non-crystalline In-Ga oxide of metal composition In:Ga = 1:1, O atom (neighbours In at 2.04 Å (which has 5 O), In at 2.07 Å (5 O), In at 2.10 Å (5 O); 2.58 Å from the defect) at an O vacancy (charge +2; the missing O was bonded to 3 In and 1 Ga; nearest metals In at 2.4 Å, In at 2.5 Å, Ga at 2.7 Å, In at 2.7 Å and Ga at 3.2 Å) by r2SCAN with half a core hole (remark: such values missed their lab check; a learned potential made the glass; the structure isn't a minimum in HSE06) => defect-induced shift of the same atom's O K-edge onset -0.47 eV, O K-edge XANES centroid shift (same atom, with defect minus without) -0.24 eV
non-crystalline Ga-Zn oxide of metal composition Ga:Zn = 5:1, O atom (neighbours Ga at 1.86 Å (which has 4 O), Ga at 1.89 Å (4 O), Ga at 1.98 Å (4 O); 1.81 Å from the defect) at an O vacancy (charge +2; the missing O was bonded to 3 Ga; nearest metals Ga at 1.8 Å, Ga at 2.4 Å, Ga at 2.6 Å, Ga at 2.9 Å and Ga at 3.3 Å) by r2SCAN with a full core hole (remark: such values missed their lab check; a learned potential made the glass; includes a lasting rearrangement of the glass) => defect-induced shift of the same atom's O K-edge onset -0.22 eV, O K-edge XANES centroid shift (same atom, with defect minus without) -0.39 eV
amorphous phase of In-Ga-Zn-O with 1:3:6 cation stoichiometry, O atom (of a hydroxyl; neighbours Zn at 2.02 Å (which has 4 O), Zn at 2.08 Å (4 O), In at 2.46 Å (5 O); H at 0.989 Å; 0.99 Å from the defect) at interstitial H (charge +1; as a hydroxyl; nearest metals Zn at 2.2 Å, Zn at 2.4 Å, Ga at 2.4 Å, In at 2.7 Å and Zn at 2.8 Å) by LAK with a full core hole on r2SCAN geometries (remark: such values missed their lab check; a learned potential made the glass) => defect-induced shift of the same atom's O K-edge onset 1.54 eV, O K-edge XANES centroid shift (same atom, with defect minus without) 0.90 eV
amorphous phase of In-Ga-Zn-O with 3:1:2 cation stoichiometry, O atom (of a hydroxyl; neighbours In at 2.25 Å (which has 5 O), In at 2.27 Å (5 O), In at 2.51 Å (7 O); H at 0.979 Å; 0.98 Å from the defect) at interstitial H (charge +1; as a hydroxyl; nearest metals Zn at 2.5 Å, In at 2.5 Å, In at 2.8 Å, In at 2.9 Å and Ga at 2.9 Å) by r2SCAN with a full core hole (remark: such values missed their lab check; a learned potential made the glass) => defect-induced shift of the same atom's O K-edge onset 1.97 eV, O K-edge XANES centroid shift (same atom, with defect minus without) 0.66 eV